Computed values

CdI2-type cobalt dibromide was studied in optB88-vdW (remark: in its own antiferromagnetic order), where its magnetic moment equals 0.0 μB per atom.
NaO$_4$V$_2$ [C2/c, no. 15] was studied in PBE (remark: in its own antiferromagnetic order), where its magnetic moment equals 0.0 μB per atom.